First-principles data

When purple plague (AuAl2) (Fm-3m) is calculated with phonons alone in r2SCAN, at 300 K, the mean free path of electrons at 300 K in r2SCAN is 18.3 nm.

When Lu2PBr2 (P-3m1) is calculated with phonons alone in r2SCAN, at 300 K, the mean free path of electrons at 300 K in r2SCAN is 10.0 nm.

When α-lanthanum dicarbide is calculated with phonons alone in r2SCAN, at 300 K, the mean free path of electrons at 300 K in r2SCAN is 8.4 nm.

We ran phonons alone in r2SCAN, at 300 K on InAc3N (Pm-3m) and found that its mean free path of electrons at 300 K in r2SCAN is 7.5 nm.

We ran phonons alone in r2SCAN, at 300 K on Be3CuMgLi (R3m) and found that its mean free path of electrons at 300 K in r2SCAN is 17.2 nm.

When Th3GaSe3 (Pm-3m) is calculated with phonons alone in r2SCAN, at 300 K, the mean free path of electrons at 300 K in r2SCAN is 14.0 nm.

We ran phonons alone in r2SCAN, at 300 K on Th3RhAl5 (P-62m) and found that its mean free path of electrons at 300 K in r2SCAN is 7.6 nm.

When AlPdTh (P-62m) is calculated with phonons alone in r2SCAN, at 300 K, the mean free path of electrons at 300 K in r2SCAN is 5.9 nm.

When Ti2VB4 (Imm2) is calculated with phonons alone in r2SCAN, at 300 K, the mean free path of electrons at 300 K in r2SCAN is 11.7 nm.

When YMgHgCd (F-43m) is calculated with phonons alone in r2SCAN, at 300 K, the mean free path of electrons at 300 K in r2SCAN is 13.1 nm.

When CuCa2 (I4/mmm) is calculated with phonons alone in r2SCAN, at 300 K, the mean free path of electrons at 300 K in r2SCAN is 10.2 nm.

When KSrCu (P-3m1) is calculated with phonons alone in r2SCAN, at 300 K, the mean free path of electrons at 300 K in r2SCAN is 30.6 nm.

We ran phonons alone in r2SCAN, at 300 K on SnZr7 (P4/mmm) and found that its mean free path of electrons at 300 K in r2SCAN is 2.1 nm.

We ran phonons alone in r2SCAN, at 300 K on NaSrCu2P2 (P-6m2) and found that its mean free path of electrons at 300 K in r2SCAN is 14.9 nm.

We ran phonons alone in r2SCAN, at 300 K on Ti4MoRuB4 (P4/m) and found that its mean free path of electrons at 300 K in r2SCAN is 14.6 nm.

We ran phonons alone in r2SCAN, at 300 K on KCo2P2 (I4/mmm) and found that its mean free path of electrons at 300 K in r2SCAN is 13.3 nm.